{"compound": "amorphous multicomponent oxide with In, Ga and Zn cations in a mole ratio of 1:3:6", "system": "Zn atom (bonded to 5 O; 3.84 Å from the defect) at an O vacancy with one H 2.3 Å away (charge -1; as H on metal; the missing O was bonded to 1 Ga and 3 Zn; the metals nearest to the vacant site are Ga at 1.5 Å, Zn at 1.7 Å, Zn at 1.7 Å, Zn at 2.6 Å and In at 3.4 Å)", "method": "r²SCAN", "remark": "such values missed their lab check; a learned potential made the glass; metals trap two of the electrons, and in HSE06 such forms are almost never as stable as charge +1", "quadrupole coupling C_Q of ⁶⁷Zn [MHz]": -6.9, "field-gradient asymmetry η": 0.41}
{"compound": "β-Si3N4(0001) (NH2: 6.0/nm², NH: 6.0/nm²)", "system": "reaction N-H* + Ta(OEt)5 → N-Ta(OEt)4* + EtOH (first ligand exchange), simulation box cross-sectional area: 1.50 nm2", "method": "HSE06-D3(BJ)//r2SCAN+rVV10", "remark": "not checked against measurements", "adsorption energy before reaction (negative if bound) [eV]": -1.49, "reaction energy (from the separated reactants to the separated products) [eV]": -0.43, "reaction energy (from the separated reactants to the adsorbed products, before desorption) [eV]": -0.85, "desorption energy of the gaseous product [eV]": 0.41}
{"compound": "gaseous BI2", "system": "name: boron diiodide", "method": "binary-encounter-Bethe (BEB) theory on G0W0 levels//ωB97X-D3(BJ)", "remark": "not checked against measurements", "electron-impact ionization rate coefficient (Maxwellian electrons, kT = 2 eV) [m³/s]": 7.4e-16, "electron-impact ionization rate coefficient (Maxwellian electrons, kT = 3 eV) [m³/s]": 5.1e-15, "electron-impact ionization rate coefficient (Maxwellian electrons, kT = 5 eV) [m³/s]": 2.8e-14, "electron-impact ionization rate coefficient (Maxwellian electrons, kT = 10 eV) [m³/s]": 1.2e-13}
{"compound": "zircon (ZrSiO4)", "system": "F-Y pair (FO–YZr), charge +1, spin 1/2, about C1 symmetry, nucleus: Zr with 8 O at 2.07 to 2.31 Å, 2.2 Å from the atom with the most spin", "method": "r2SCAN on HSE06 geometries", "remark": "the isotropic part is numerically unsure by about 3 MHz; the isotropic part lacks core polarization; in a test radical the isotropic part was over 25% off the all-electron value", "isotropic ⁹¹Zr hyperfine coupling a [MHz]": 7.62}
{"compound": "SiH2Cl2 adsorbed on Si-terminated C54-TiSi2(111) precovered with 1.7 C6H6 per nm²", "system": "1.82 nm² cell", "method": "RPBE//rev-vdW-DF2", "remark": "the same calculation in rev-vdW-DF2 missed its lab check on clean surfaces; it may split as it lands", "adsorption energy (negative if bound) [eV]": 0.27}
{"compound": "rutile tin dioxide", "space_group": "P4_2/mnm, tetragonal", "system": "Hg at the Sn position (HgSn), charge 0, spin 1, about D2h symmetry, nucleus: Hg with 6 O at 2.13 to 2.17 Å, part of the defect and with the most spin", "method": "HSE06", "remark": "the isotropic part lacks core polarization", "isotropic ¹⁹⁹Hg hyperfine coupling a [MHz]": -1530, "axial ¹⁹⁹Hg hyperfine coupling b (A∥ = a + 2b) [MHz]": -17.5}
{"compound": "4H-silicon carbide", "system": "As-H pair (As_Si–H_i), at the k site of the Si sublattice, magnetization 1 μB (charge state +1) and 0 μB (charge state 0), metastable geometry in charge state +1", "method": "HSE06", "remark": "one charge is never the lowest (negative U); such values missed their lab check", "relaxation energy (charge +1, from the geometry of charge 0) [eV]": 0.54, "Huang Rhys factor (charge +1, from the geometry of charge 0)": 8.1, "effective phonon energy (charge +1, along the +1/0 configuration coordinate) [meV]": 61, "relaxation energy (charge 0, from the geometry of charge +1) [eV]": 0.62, "Huang Rhys factor (charge 0, from the geometry of charge +1)": 8.6, "effective phonon energy (charge 0, along the +1/0 configuration coordinate) [meV]": 68}
{"compound": "monoclinic HfO2", "space_group": "P21/c", "system": "S on O's site next to a vacancy of O, in its lowest form at each charge", "method": "r²SCAN", "remark": "not checked against measurements", "relaxation volume (charge 0) [Å³]": 2.1, "slope of the formation energy with tensile biaxial strain in the (001) plane (charge 0) [meV/%]": -242, "slope of the formation energy with tensile strain under uniaxial stress along [100] (charge 0) [meV/%]": -19}
{"compound": "arsenic substituting for a threefold-coordinated silicon atom bonded to three nitrogen atoms close to the interface of SiO2 on Si3N4", "system": "within non-crystalline Si3N4, 6.8 Å from interface no. 1", "method": "r²SCAN", "remark": "one site in one model; the same calculation in HSE06 missed its lab check", "transition level above valence band of amorphous Si3N4 (0/-2) [eV]": 2.46}
{"compound": "2H-molybdenum ditelluride", "system": "Er at the Mo position (ErMo)", "method": "r2SCAN+rVV10 with HSE06 band edges", "remark": "a charge may not be stable; this method missed its lab check; 4f levels left out", "transition level above valence band (-2/-3) [eV]": 1.08, "transition level below conduction band (-2/-3) [eV]": 0.11}
{"compound": "hydroxylated α-cristobalite SiO2(101) (single silanols, 4.9 OH/nm²)", "system": "gain peak (mostly the O-H stretch of weakly hydrogen-bonded OH bonded to Si; the lower in wavenumber of 2 such) in the infrared difference spectrum (after less before, reacting groups only, field normal to the surface, 20 cm-1 line width) of the step O-MoCl4* + BEt3 → O-MoEtCl3* + BEt2Cl (earlier: MoCl5 binds at O-H and loses Cl as HCl), computational cell 1.6 nm² in area", "method": "r2SCAN+rVV10", "remark": "not checked against measurements; the product may have lower forms", "infrared intensity gained (per cell, as that of one line of the same height) [km/mol]": 52}
{"compound": "the reaction CHCCHCHCHCC* → CCCHCHCHCC* + H* on Rh(100)", "method": "harmonic transition-state theory on optB88-vdW//rev-vdW-DF2", "remark": "the same calculation in rev-vdW-DF2 missed its lab check on barriers", "log10 of the forward rate constant in s⁻¹ (200 °C)": 4.0, "log10 of the forward rate constant in s⁻¹ (300 °C)": 5.7, "log10 of the forward rate constant in s⁻¹ (400 °C)": 6.8, "log10 of the backward rate constant in s⁻¹ (300 °C, per site at unit coverages)": 7.2}
{"compound": "uncovered (110) face of molybdenum", "system": "band of the symmetric Mo-O stretch of OH bonded to three Mo (one mode per cell) at the reacting site before the step OH* → O* + H* (earlier: OH is adsorbed alone), computational cell 1.1 nm² in area", "method": "r2SCAN+rVV10", "remark": "not checked against measurements", "infrared intensity (per cell, field normal to the surface) [km/mol]": 0.3}
{"compound": "ScF3(100) at its fivefold site", "system": "reaction Sc(acnac)* + F* + Hacnac(g) → Sc(acnac)2* + HF(g) (acnac = 4-iminopent-2-en-2-olate) at a top Sc atom (originally bonded to 5 F), 1.62 nm² cell", "method": "HSE06-D3(BJ)//r2SCAN+rVV10", "remark": "not checked against measurements; a state may be metastable; includes a rearrangement of the surface", "reaction energy of the ligand's uptake [eV]": 0.84}
{"compound": "AlH2I adsorbed on Al/Cu-terminated θ-CuAl2(101)", "method": "r2SCAN+rVV10//rev-vdW-DF2", "remark": "the same calculation in rev-vdW-DF2 missed its lab check", "adsorption energy (negative if bound) [eV]": -1.82, "formation energy (against Al(s), HI(g) and H2(g)) [eV]": -1.81}
{"compound": "wurtzite CdS (P6₃mc) in which Cl replaces 6.25% of the S atoms, a dopant density of 1.2×10²¹ cm⁻³", "system": "neutral dopant repeated periodically, cell clamped at the dopant-free r2SCAN+rVV10 lattice, SO coupling ignored", "method": "r²SCAN", "remark": "not checked against measurements", "Fermi level above the conduction band edge [eV]": 1.303}
{"compound": "amorphous Ga-Zn mixed oxide with a molar Ga-to-Zn ratio of 1:1", "system": "Ga atom (bonded to 4 O; 3.62 Å from the defect) at an O vacancy (charge +2; the missing O was bonded to 2 Ga and 1 Zn; nearest metals Ga at 2.7 Å, Ga at 3.2 Å, Ga at 3.3 Å, Zn at 3.4 Å and Ga at 3.5 Å)", "method": "r²SCAN", "remark": "such values missed their lab check; a learned potential made the glass; includes a lasting rearrangement of the glass", "quadrupole coupling C_Q of ⁷¹Ga [MHz]": -19.2, "field-gradient asymmetry η": 0.89}
{"compound": "HCl adsorbed on Si-terminated IrSi(011) (axes b < a < c) precovered with 5.1 OH per nm²", "system": "1.57 nm² cell", "method": "rev-vdW-DF2", "Cl-H bond length within the adsorbate [Å]": 1.35}
{"compound": "ditungsten carbide", "space_group": "P-31m, trigonal", "system": "vacancy-mediated Y diffusion, on the W sublattice, in a pair with one W vacancy", "method": "r²SCAN", "remark": "not checked against measurements", "solute-vacancy binding energy (positive if they attract) [eV]": 0.44}
{"compound": "fluorinated bixbyite-type Y2O3(111) with 3.1 F atoms/nm² in bridge sites", "system": "C atom (in C5HF6O2; bonded to O and 2 C; one of 2 alike) of reacted hexafluoroacetylacetone (enol) (split into C5HF6O2 (on Y) and H (on O)), coverage 0.52 × 10¹⁴ cm⁻²", "method": "r2SCAN on r2SCAN+rVV10 geometries", "remark": "other products may be lower", "Bader charge of C (ground state) [e]": 0.74}
{"compound": "initially bare TiN(100), with N replaced by 3 F at 1.4 per nm²", "system": "recoil ejection of TiF2 from the surface, one trajectory at a recoil energy of 9.158 eV, collective outward-normal kick to TiF2 including bridging ligands, 4 Ti-N and 4 F-Ti surface bonds, Ti 1.79 Å below the highest atom, 0.71 nm² cell, 0 K", "method": "r2SCAN molecular dynamics", "magnetic moment within the TiF2's atomic spheres (at 137.66 fs) [μB]": 1.43, "magnetic moment within the TiF2's atomic spheres (at 171.34 fs) [μB]": 1.37, "magnetic moment within the TiF2's atomic spheres (at 207.83 fs) [μB]": 1.44}
{"compound": "gas-phase fragmentation of the PCl2(NiPr2)⁻ anion to PCl2⁻ and neutral NiPr2", "method": "ωB97M-V//ωB97X-D3(BJ)", "remark": "not checked against measurements", "dissociation energy at 0 K [eV]": 2.29}
{"compound": "m-zirconia", "system": "Mg-Ta pair (MgZr–TaZr), charge -2, spin 1/2, about C1 symmetry, nucleus: Zr with 7 O at 2.07 to 2.26 Å, 3.47 Å from the atom with the most spin", "method": "r2SCAN on HSE06 geometries", "remark": "hardly checked against measurements for such a metal; the isotropic part lacks core polarization; in a test radical the isotropic part was over 25% off the all-electron value", "axial ⁹¹Zr hyperfine coupling b (A∥ = a + 2b) [MHz]": -0.89}
{"compound": "an extra Re atom in amorphous Ta36Si14N50", "system": "relaxed from the largest voids, mean over sites", "method": "r²SCAN", "remark": "this method missed its lab check; a learned potential made the glass; the electronic state varies in some hops; the glass settled further at some sites; an estimate, as the glass settled further at some sites; single hops understate the barrier to diffusion", "solution energy at the easiest hop's saddle (against bulk Re) [eV]": 2.84}
{"compound": "the gas-phase dissociative ionization e⁻ + Fe(CO)4(PF3) → Fe(CO)4⁺ + PF3 + 2 e⁻", "method": "ωB97M-V//ωB97X-D3(BJ)", "remark": "not checked against measurements; far from the other functionals; the double hybrid and the other functionals disagree; a ground state's spin is unsure", "thermochemical threshold energy at 0 K [eV]": 8.36}
{"compound": "SiH2C(CH3)(NCH3)2* dissociation to SiHC(CH3)(NCH3)2* and H* on NiSi(010) with mixed Ni/Si termination (indexed with b < a < c)", "method": "harmonic transition-state theory on rev-vdW-DF2", "remark": "this method missed its lab check on barriers", "log10 of the forward rate constant in s⁻¹ (200 °C)": 9.1, "log10 of the forward rate constant in s⁻¹ (300 °C)": 9.9, "log10 of the forward rate constant in s⁻¹ (400 °C)": 10.5, "log10 of the backward rate constant in s⁻¹ (300 °C, per site at unit coverages)": 9.1}
{"compound": "phosphorus substituting for silicon with added hydrogen close to the interface of SiO2 with the (0001) and (000-1) faces of 4H-SiC", "system": "3.2 Å inside 4H-SiC from interface 1, SiO2/4H-SiC on the (0001) Si face", "method": "HISS", "remark": "one site in one model; the passivant doesn't stay bonded at the defect; the same calculation in HSE06 missed its lab check", "transition level above valence band of 4H-SiC (+2/0) [eV]": 1.69}
{"compound": "bare GaAs(111)B surface in its (2×2) phase", "system": "neutral N atom on As's site, slab model with a 1.66 nm² lateral cell", "method": "r2SCAN+rVV10", "mean length of the N atom's bonds to the host (in an adatom's place) [Å]": 1.91, "mean length of the N atom's bonds to the host (in the top atomic layer (a site that bears an adatom)) [Å]": 2.06, "mean length of the N atom's bonds to the host (in the top atomic layer (a threefold site)) [Å]": 1.90, "mean length of the N atom's bonds to the host (in the third atomic layer) [Å]": 2.04, "mean length of the N atom's bonds to the host (in the fifth atomic layer) [Å]": 2.06}
{"compound": "gaseous Rh(NMe2)2", "system": "name: bis(dimethylamido)rhodium", "method": "binary-encounter-Bethe (BEB) theory on G0W0 levels//ωB97X-D3(BJ)", "remark": "not checked against measurements", "total electron-impact ionization cross section at 8 eV [Å²]": 0.202, "total electron-impact ionization cross section at 10 eV [Å²]": 1.51, "total electron-impact ionization cross section at 12 eV [Å²]": 3.11, "total electron-impact ionization cross section at 15 eV [Å²]": 5.85, "total electron-impact ionization cross section at 20 eV [Å²]": 11.3, "total electron-impact ionization cross section at 30 eV [Å²]": 18.8}
{"compound": "MFM capacitor at V = 0 (film: Pca21 Hf0.5Zr0.5O2 (001), both electrodes: Mo (110))", "system": "8 cation planes thick, ordered alloy, bcc Mo strained to fit the film, abrupt single-domain model, polarization counted from cubic fluorite, with Al in place of the metal of the electrode's first plane at its top interface, at the top electrode", "method": "r2SCAN+rVV10", "remark": "this method missed its lab check; an electrode reconstructed; includes any change in the interface's bonding", "change in the electron barrier on polarization switching (pointing away from the electrode minus toward it) [eV]": 0.76, "effective screening length [Å]": 0.068}
{"compound": "*CH3OH → *CH3O + *H on CO*-precovered Ir(111), 7.8 CO* nm⁻²", "system": "slab area 1.03 × 10⁻¹⁴ cm² per cell", "method": "r2SCAN+rVV10//rev-vdW-DF2", "remark": "the same calculation in rev-vdW-DF2 missed its lab check on clean surfaces' barriers; the layer rearranges into a higher form than its reference, and a lower one may exist", "activation barrier from the adsorbed reactant [eV]": 0.85, "reverse activation barrier from the separately adsorbed products [eV]": 0.67, "energy of the transition state relative to the gas-phase reactant [eV]": 0.20, "energy of the transition state less that on the clean surface, both relative to the gas [eV]": 0.33}
{"compound": "zinc-blende ZnS", "space_group": "F-43m", "system": "Cl on S's site, charge +1, atom: Zn with 3 S at 2.28 to 2.29 Å and 1 Cl at 2.57 Å, 2.6 Å from the defect", "method": "HSE06 ΔSCF on r2SCAN geometries", "remark": "such values missed their lab check, which had only other elements", "core-level Zn 2p binding-energy shift (relative to the perfect crystal) [eV]": 0.81}